Computed values

r2SCAN+rVV10 gives a neutral W vacancy (site 2 of 3) in W3MoSeTe7 in P3m1 (36-atom cell) an average displacement of first-nearest-neighbor atoms away from the defect site of -0.068 Å and a largest atomic shift in the host crystal of 0.076 Å.

r2SCAN gives the neutral V_{O} defect in Zn-kapellasite (H6Cu3ZnO6Cl2) (supercell size: 36 atoms) an average displacement of first-nearest-neighbor atoms away from the defect site of -1.102 Å and a largest atomic shift in the host crystal of 1.244 Å.

r2SCAN gives the neutral V_{Ba} defect in cubic Ba2OsH6 in Fm-3m (supercell size: 36 atoms) an average displacement of first-nearest-neighbor atoms away from the defect site of 0.107 Å and a largest atomic shift in the host crystal of 0.136 Å.

r2SCAN predicts that the neutral Ti_{Au} defect in tetragonal Ti4AuAg in P4/mmm (supercell size: 24 atoms) has an average displacement of first-nearest-neighbor atoms away from the defect site of -0.008 Å and a largest atomic shift in the host crystal of 0.034 Å.